Computed values

amorphous In-Ga-O with In:Ga = 2:1, 48 In atoms, undefected host, quenched structure no. 1 | r2SCAN meta-GGA (remark: not checked against measurements; a learned potential made the glass) | initial-state contribution to the indium 1s binding-energy shift, averaged over the 18 atoms bonded to 5 O and referenced to the average of all indium atoms: 0.00 eV | initial-state contribution to the indium 1s binding-energy shift, averaged over the 27 atoms bonded to 6 O and referenced to the average of all indium atoms: -0.02 eV
amorphous In-Ga-Zn oxide (In:Ga:Zn = 4:2:3), 32 In atoms, defect-free, quenched sample 2 | r2SCAN meta-GGA (remark: not checked against measurements; a learned potential made the glass) | initial-state contribution to the indium 1s binding-energy shift, averaged over the 14 atoms bonded to 5 O and referenced to the average of all indium atoms: 0.15 eV | initial-state contribution to the indium 1s binding-energy shift, averaged over the 16 atoms bonded to 6 O and referenced to the average of all indium atoms: -0.12 eV